Formula, Case, Functional, Remark, "Lower bound on the uptake rate on Mo(110) relative to that on Ta₂O₅ at 250 °C, as log10", "Orders of magnitude by which uptake on Mo(110) is faster than on Ta₂O₅ at 250 °C, upper limit"
clean Mo(110) vs. amorphous Ta₂O₅ with 4.7 OH/nm², "initial uptake of MoCl5 after the inhibitor aniline (100 Pa; a layer with a one-molecule gap in each cell wherever it stays), precursor at 10 Pa", transition-state theory on rev-vdW-DF2//r2SCAN+rVV10 (no better than guessing on published processes), "this method missed its lab check on sticking probabilities; first steps on ideal surfaces, not a film's selectivity; one patch of a glass that a learned potential made; the limits are for a further step that takes 1 s or no time; the slab has a lower form; this approach missed its lab check on selectivity; uptake on Mo(110) may be too high; uptake on Ta2O5 may be too low", 4.4, 5.5